## CoW [#221], lattice parameters set to CoFe values
SCAN results
magnetic moment: 1.03 μB/atom

## TaSeS [#10], lattice parameters set to PtSeS values
r²SCAN+rVV10 results
remark: without LO-TO splitting
highest zone-center phonon: 337 cm-1

## CdHgSe2 [R3m]
r²SCAN+rVV10 results
formation energy: -0.24 eV/atom

## CsRbPb$_{2}$STe$_{2}$ [#8]
vdW-DF3-opt2 results
electron effective mass: 0.56 m_e

## CdCu$_{6}$In [#187]
optB86b-vdW results
volume: 13.9 Å³/atom

## ZnYGaSn [Pmmm]
WC results
density of states within about 0.2 eV of the Fermi level: 0.449 states/eV per atom

## Ir$_{3}$Ga [#123]
SCAN results
density of states within about 0.2 eV of the Fermi level: 0.649 states/eV per atom
mean Fermi velocity: 5.097 10⁵ m/s

## YNiB$_{2}$ [#38]
PET-OMat-S (machine-learned potential) results
elastic Debye temperature: 467.2 K

## CsSrP [#129]
r2SCAN meta-GGA results
formation energy: -0.91 eV/atom

## Sc$_{3}$As$_{2}$S [#71], (100)-plane biaxial strain: -3%
vdW-DF-cx results
remark: doubtful: the average over energy may be far from the value at the Fermi level itself, and can even change the other way
density of states within about 0.2 eV of the Fermi level: 0.300 states/eV per atom

## Ti$_{3}$Si$_{4}$C$_{7}$ [#160]
PET-OMat-S (machine-learned potential) results
bulk modulus: 178 GPa

## MgZnO$_{2}$ [#166], +0.8% axial strain in the [0001] direction
rigid-ion Morse (force field) results
volume: 9.3 Å³/atom

## Mg$_{2}$RuIn$_{2}$Ga [#12]
HSE06 hybrid DFT results
bulk modulus: 83 GPa

## Sc$_{2}$PdSi$_{2}$ [#127]
DFT (PBEsol) results
elastic constant C33: 200.1 GPa
elastic constant C44: 96.95 GPa
Poisson's ratio (Hill average): 0.243
longitudinal speed of sound in a polycrystal: 6.818 km/s
transverse speed of sound in a polycrystal: 3.974 km/s
elastic Debye temperature: 515.1 K

## ZnCdSn$_{2}$P$_{2}$As$_{2}$ [#5], +3% strain along the [001] axis, no transverse cell relaxation
HSE06 hybrid DFT results
computed band gap: 0.71 eV

## VF$_{2}$Cl$_{2}$ [#13], at 4.5 GPa
rVV10 results
remark: without LO-TO splitting
highest zone-center phonon: 595 cm-1

## CsRbTe [#216]
PET-OMAD-S (machine-learned potential) results
remark: without LO-TO splitting
highest zone-center phonon: 77 cm-1

## Cs$_{2}$TiF$_{4}$Cl$_{2}$ [#12], (001)-plane biaxial strain: +1.6%
DFT (PBEsol) results
computed smallest direct gap: 3.469 eV

## TiSi [P4/mmm]
DFT (PBEsol) results
volume: 14.0 Å³/atom

## In$_{4}$Sb$_{3}$Bi [#215]
BEEF-vdW results
remark: without LO-TO splitting
highest zone-center phonon: 154 cm-1

## ScHfN [#187]
PET-OMAD-S (machine-learned potential) results
bulk modulus: 122 GPa

## HgAlAsSe [#160]
SevenNet-0+D3(BJ) (machine-learned potential) results
elastic constant C44: 15.69 GPa
Poisson's ratio (Hill average): 0.357
longitudinal speed of sound in a polycrystal: 3.634 km/s
transverse speed of sound in a polycrystal: 1.715 km/s
elastic Debye temperature: 195.3 K

## ScAl$_{4}$P$_{5}$ [#82], lattice parameters set to ScAl$_{4}$As$_{5}$ values
HSE06 hybrid DFT results
remark: without LO-TO splitting
highest zone-center phonon: 370 cm-1

## Na$_{4}$HClBr$_{2}$ [#10]
DFT-LDA results
volume: 21.1 Å³/atom